First-principles data

Formula; Space group; Theory; Result
C16H2Br2F10N4; P-1, no. 2; r²SCAN+rVV10 shifted to the HSE06 gap; "refractive index at 589 nm (at 48° from a) 1.54; refractive index at 589 nm (at 38° from c) 2.03; refractive index at 589 nm (at 42° from a) 2.40"
CuRhSe2; R-3m, no. 166; r2SCAN; "mean Bader charge (Cu) 0.33 e; mean Bader charge (Rh) 0.38 e; mean Bader charge (Se) -0.35 e"
Sb2O2(SO4); P21212, no. 18; r²SCAN+rVV10; "hole density of states mass 5.4 m_e; effective density of valence states at 300 K 3.2e+20 per cm³; distance to the next valence band 0.00 eV"
CaMnSnO4; Imma, no. 74; r²SCAN+U; Curie Weiss temperature -19 K
LiSrSmS3; C2/m, no. 12; r2SCAN; "nearest neighbours (Li–S) 2.50 Å; nearest neighbours (Sm–S) 2.76 Å; nearest neighbours (Sr–S) 2.99 Å"
NbCuSi; I4/mmm; r2SCAN; "electrons per atom (filled shells, Nb 4d) 4.5; band centre from the Fermi level (filled shells, Nb 4d) -2.86 eV; electrons per atom (filled shells, Cu 3d) 9.7; band centre from the Fermi level (filled shells, Cu 3d) -4.18 eV; electrons per atom (filled shells, Si 3p) 3.0; band centre from the Fermi level (filled shells, Si 3p) -4.31 eV"
Ag2BiGaS4; Pmn21; r²SCAN shifted to the HSE06 gap; "refractive index at long wavelengths 2.65; electronic permittivity 7.04; refractive index at 589 nm 2.96; birefringence at long wavelengths 0.336; birefringence at 589 nm 0.550; onset of direct absorption at 1 per μm 2.37 eV"
Cs2UCl2F4; C2/m, no. 12; r²SCAN+U; volume 27.2 Å³ per atom
K2Ba(SO4)2; R-3m, no. 166; r2SCAN; "hole mass (in the ab plane) 8.0 m_e; hole mass (along c) 21 m_e"
Cs2NaSmCl6; Fm-3m; r²SCAN+rVV10; "bulk over shear modulus 1.78; longitudinal sound speed 3.47 km/s; transverse sound speed 1.96 km/s; mean sound speed 2.18 km/s; Debye temperature 207 K; minimum lattice thermal conductivity 0.42 W/(m K)"
SrCo(PO4)2; C2/m, no. 12; r²SCAN+U shifted to the HSE06 gap; "refractive index at 589 nm (along c) 2.14; refractive index at 589 nm (along b) 2.28; refractive index at 589 nm (perpendicular to the bc plane) 2.78"
PbAs2O6; P63/mcm, no. 193; r2SCAN; "nearest neighbours (As–O) 1.84 Å; nearest neighbours (Pb–O) 2.55 Å"
C7H8MnN4O3; P-1, no. 2; r²SCAN+rVV10; magnetic moment 0.00 μB per atom
Ca3Cr2O7; I4/mmm; HSE06; calculated least direct gap 2.36 eV
BaPt5Ga2; Immm; r2SCAN; resistivity times mean free path along worst axis 24.9 ×10⁻¹⁶ Ω m²
La4N2Se3; C2/m, no. 12; r²SCAN+rVV10; "mean Bader charge (La) 1.83 e; mean Bader charge (N) -1.67 e; mean Bader charge (Se) -1.33 e"